r2SCAN predicts that Y3PAs2 (I4/mmm, tetragonal) has a density ρ of 5.135 g/cm³, an average nearest-neighbor distance of 2.869 Å, an a-axis length of 4.087 Å, a c lattice constant of 17.33 Å and an average distance from As to its 6 nearest neighbors of 2.896 Å.
MACE-MPA-0 (machine-learned potential) predicts that Nb2Cr3Co (R-3m, rhombohedral) has a polycrystalline shear modulus in the Voigt-Reuss-Hill approximation of 72.51 GPa, a polycrystalline Young's modulus (Hill) of 193.2 GPa, an elastic tensor component C11 of 290.9 GPa, an elastic tensor component C12 of 150.3 GPa, an elastic tensor component C13 of 136.4 GPa and an elastic tensor component C33 of 298.5 GPa.